Calculated properties

At the PBEsol level, Mo(Mn) in MnIr7 (space group I4/mmm) (1 in 4) shows an energy of substitution of -0.73 eV.

According to HSE06, a (11-20)-oriented surface of ordered AlAs0.6Sb0.4 (space group R3m) (4.1 Å film) has a nearest-neighbor distance averaged over all atoms of 2.442 angstrom, a slab thickness between the outermost nuclei of 2.923 angstrom and a minimum distance between any two atoms of 2.391 angstrom.

According to PBEsol, a (100)-oriented surface of ZrAu (space group P4/nmm) (12.3 Å film) has a workfunction of 3.63 eV.

According to PBEsol, a neutral In vacancy (site 3 of 4) in EuAg4In8 (space group C2/m) (26-atom cell) has a mean outward NN displacement Δr around the defect of -0.122 angstrom and a max. displacement of host atoms of 0.547 angstrom.

According to B3PW91, K(Cs) in CsBF4 (space group Pnma) (1 in 4) has a calculated width of the largest electronic gap close to E_F of 10.51 eV and a calculated energy gap between occupied and unoccupied states of 10.51 eV.

At the r2SCAN+SOC level, Vac(Zn)^{0} in HfIr2Zn (space group Fm-3m) (32-atom cell, from the pure elements) shows a formation energy of 2.47 eV.

According to r2SCAN, YPd8Cu4 (space group C2/m) has an electronic density of states near the Fermi level (within about 0.4 eV) of 0.752 states/eV per atom.

At the r2SCAN level, Sn(In) (site 1 of 7) in Ti5In11 (space group P4mm) (1 in 22) shows an a of 4.244 angstrom, a unit-cell edge length c of 18.21 angstrom, an average distance from the dopant site to its 12 nearest neighbors of 3.130 angstrom and a ΔV/V (per-atom volumes) of 0.187 %.

At the r2SCAN level, Si(Pt)^{0} (7-fold site) in Zr2Pt3Si4 (space group P21/c) (36-atom cell, from the pure elements) shows a formation energy of 2.26 eV.

According to PET-OMAD-S (machine-learned potential), a (100)-oriented surface of LaCuRhGe2 (space group I-4m2) (4.2 Å film) has a surface energy per unit area of 1.16 J/m^2.

At the r2SCAN level, K(Ba) in BaZrSiO5 (space group C2/c) (1 in 4) shows a total spin moment m_s of the cell of 1 Bohr magnetons and a largest atomic spin magnetic moment of 0.165 Bohr magnetons.

At the HSE12s level, a (010)-oriented surface of CaYRhGa (space group Amm2) (4.0 Å film) shows an electronic density of states near the Fermi level (within about 0.2 eV) of 0.643 states/eV per atom.

According to HSE06, Vac(Ga)^{0} (site 1 of 5) in ordered Ga0.875Al0.125Sb (space group Pmm2) (32-atom cell, from the pure elements) (remark: doubtful: it includes the strain energy of another functional's geometry) has a formation energy of 2.87 eV.

At the LDA level, a (100)-oriented surface of SrIr2As2 (space group I4/mmm) (4.0 Å film) (remark: doubtful: it includes the strain energy of another functional's geometry) shows a surface energy per unit area of 1.30 J/m^2.

At the MACE-MPA-0 (machine-learned potential) level, Fe(Ti) (site 1 of 2) in CrTiHfN3 (space group Cm) (1 in 6) shows an energy of substitution of 3.67 eV.

According to PBEsol, a neutral Ba interstitial in Ba2SrPd9 (space group C2/m) (36-atom cell) has an electronic density of states near the Fermi level (within about 0.4 eV) of 0.576 states/eV per atom.